Computed values

Calculations on Mn2Ru2PdPt5Ni6 (Fmm2) with BEEF-vdW (remark: doubtful: it includes the strain energy of another functional's geometry) yield an E_f of -0.1 eV per atom.

Calculations on Li₃SbS₄ (I4/mmm) with RPA@r2SCAN yield an E_f of -0.9 eV per atom.

Calculations on PbZnCu₄ (P1̄) with PBEsol yield an E_f of 0.1 eV per atom.

With PBEsol, we obtain for Ga₄PAsBiSb (Pm) an E_f of -0.1 eV per atom.

Calculations on CoNi2Pd3 (R32) with r²SCAN (remark: doubtful: it includes the strain energy of another functional's geometry) yield an E_f of 0.1 eV per atom.

With PBEsol, we obtain for ZnCdSSe (R3m) an E_f of -0.6 eV per atom.

With LDA, we obtain for Hf₄S (Pm3̄m) (remark: doubtful: it includes the strain energy of another functional's geometry) an E_f of -0.5 eV per atom.

With BLYP, we obtain for InSc₃Te₆ (R3m) (remark: doubtful: it includes the strain energy of another functional's geometry) an E_f of -1.0 eV per atom.

With optB88-vdW, we obtain for YAl2Ga6 (P6/mmm) (remark: doubtful: it includes the strain energy of another functional's geometry) an E_f of -0.1 eV per atom.

Calculations on TiNb₃C₂Ge₂ (P3m1) with rMS-RPBEl yield an E_f of -0.7 eV per atom.

With PBEsol, we obtain for Cd₄SSeTe₂ (I4̄2m) an E_f of -0.5 eV per atom.

Calculations on Hg₄As₃P₅ (P1) with PBEsol yield an E_f of 0.0 eV per atom.

With SevenNet-l3i5 (machine-learned potential), we obtain for Ni₂RuTi₂Si₅ (I4mm) (I4mm ordering, 69% unlike pairs) (remark: doubtful: it relaxed to a cell whose proportions differ from the given one's by over 8%) an E_f of -0.5 eV per atom.

Calculations on MoTl₂Br₅I (I4mm) with SevenNet-l3i5 (machine-learned potential) yield an E_f of -0.8 eV per atom.

With r2SCAN+SOC, we obtain for Zn₅Zr₄Hf (P4/mmm) (remark: doubtful: it includes the strain energy of another functional's geometry) an E_f of -0.3 eV per atom.

With PET-MAD-S 1.6 (machine-learned potential), we obtain for Li8Ba2Bi3Sb (Pm) an E_f of -0.9 eV per atom.

Calculations on Pd₂Rh₂SbAs (P4mm) with MS-B86bl (remark: doubtful: it includes the strain energy of another functional's geometry) yield an E_f of -0.5 eV per atom.

Calculations on Au4S3 (I41/amd) with SOGGA (remark: doubtful: it includes the strain energy of another functional's geometry) yield an E_f of 0.1 eV per atom.

With PET-MAD-S 1.6+D3(BJ) (machine-learned potential), we obtain for AlLiSe₂ (I4̄2d) an E_f of -1.3 eV per atom.

With HSE06, we obtain for Zn₃Mg₂Te₅ (Imm2) an E_f of -0.8 eV per atom.

With vdW-DF-C09, we obtain for Co4AgCu (Amm2) (remark: doubtful: it includes the strain energy of another functional's geometry) an E_f of 0.3 eV per atom.

With TPSS, we obtain for Sc₂CdSiO₆ (R3) (remark: doubtful: it includes the strain energy of another functional's geometry) an E_f of -2.8 eV per atom.

Calculations on Ni₂PtFe₃ (P3m1) with HSE06 (remark: doubtful: it includes the strain energy of another functional's geometry) yield an E_f of 0.0 eV per atom.

Calculations on C₉Si₇ (P3m1) with HSE06 (remark: doubtful: it includes the strain energy of another functional's geometry) yield an E_f of 0.5 eV per atom.

Calculations on Sr4CaO5 (I4/m) with PBEsol+D3 yield an E_f of -3.2 eV per atom.

Calculations on AlErP₂O₈ (I4̄m2) with SevenNet-0 (machine-learned potential) yield an E_f of -2.7 eV per atom.

Calculations on Al₂CaPo₄ (I422) with PET-MAD-S 1.6 (machine-learned potential) yield an E_f of -0.6 eV per atom.

With r²SCAN, we obtain for In4GaAs5 (R-3m) an E_f of -0.1 eV per atom.

With SevenNet-l3i5 (machine-learned potential), we obtain for Nb2PtAl3 (P63/mmc) an E_f of -0.7 eV per atom.

Calculations on MnAu5Ag2 (I4/mmm) with PBEsol yield an E_f of -0.1 eV per atom.

Calculations on Zn₆Hg₂S₇Se (P3m1) with MACE-MPA-0 (machine-learned potential) yield an E_f of -0.6 eV per atom.

Calculations on Zn₆Ni₅Mn (Immm) with SevenNet-0 (machine-learned potential) yield an E_f of -0.2 eV per atom.